Computed values

formula  space group  method  result
Cs3LiTh2Se6  C2/m  r2SCAN+rVV10  formation energy per atom -1.8 eV/atom
ScNi12Sn3  P4/mmm, tetragonal  r2SCAN meta-GGA  magnetisation μ_0M 0.057 T; spin polarization at E_F -51 %
Sr3Ca5Mn3Fe5O24  P1  r2SCAN+U  single-crystal elastic constant C11 281 GPa; single-crystal elastic constant C12 104 GPa; single-crystal elastic constant C13 128 GPa; single-crystal elastic constant C22 266 GPa; single-crystal elastic constant C23 132 GPa; single-crystal elastic constant C33 256 GPa
Dy3CuGeSe7  P63  r2SCAN meta-GGA  Cu-site V_zz 8.06 ×10²¹ V/m²; η of the EFG at Cu 0.00; modulus of the copper nuclear quadrupole coupling e²Qq/h 42.9 MHz; highest Cu NQR frequency 21.4 MHz; Ge-site V_zz -1.17 ×10²¹ V/m²; η of the EFG at Ge 0.00
Y3Zn3Si2  Cmcm, orthorhombic  r2SCAN meta-GGA  Si-site V_zz 1.68 ×10²¹ V/m²; η of the EFG at Si 0.08
Na3Ce2CrS6  C2/m, monoclinic  HSE06 hybrid DFT  calculated band gap 2.3 eV
La5InSn3  P6_3/mcm, hexagonal  r2SCAN meta-GGA  In 5p orbital occupancy per atom 1.7; band center ε_5p − E_F of occupied In states -1.65 eV; Sn 5s orbital occupancy per atom 1.4; band center ε_5s − E_F of occupied Sn states -6.84 eV; Sn 5p orbital occupancy per atom 2.9; band center ε_5p − E_F of occupied Sn states -1.50 eV
C15H13ClN2S  P-1  HSE06 hybrid DFT  calculated band gap 3.6 eV